Calculated properties

- HfZrSn2Se8 in C2, -3% biaxial strain in the (010) plane: GGA-PBEsol electron effective mass 0.56 electron masses